formula  symmetry  case  method  result
La2TiIr4Si3  P-4m2  -  r2SCAN  ΔEf -1.09 eV atom⁻¹
NH4In4Br5  Cmm2  -  r2SCAN+rVV10  ΔEf -0.65 eV atom⁻¹
Zr3Nb2MoC6  R3m  -  r2SCAN with the coupling to phonons  γ (r2SCAN) 15.37 mJ/(mol K²)
ZnPt3O7  Pmn2_1  -  r2SCAN+U  ρ 10.15 g cm⁻³; decomposition energy (negative if stable) 41 meV per atom
In3Se4  C2/m  -  optB88-vdW  ρ 5.99 g cm⁻³; decomposition energy (negative if stable) 6 meV per atom; density of states at the Fermi level 0.18 per eV per atom
AuBe2  P6_3/mmc  -  r2SCAN  cell volume per atom 10.9 Å³/atom
Tl2SeS  P4/mbm  temperature: 300, bands: hse06, carriers: electrons, doping: 19  strained cells' stresses (r2SCAN+rVV10)  AMSET input longitudinal modulus 52 GPa
K2NiO3  Cmcm  (221) surface, no spin  r2SCAN+U  E_vac − E_VBM 2.73 eV
Na3BiSe3  P213  -  r2SCAN+rVV10  magnetic moment 0.00 μB/atom
Ra2Sn (110) surface  Fm-3m  -  r2SCAN  surface energy σ 0.39 J m⁻²
Sc4SbS2  Cmcm  -  r2SCAN  median-to-maximum ratio of the plasma frequencies along the three principal axes 0.85; solar absorptivity of a planar surface 50 %; daylight transmittance at a film thickness of 200 nm 0.00 %; plasmonic figure of merit −ε′/ε″ at 555 nm 0.10; 555 nm reflectivity 44 %; reflectance difference between polarizations at 555 nm 8 points
BeGeP2  Pna21  -  HSE06  theoretical minimum vertical gap between the valence and conduction bands 1.78 eV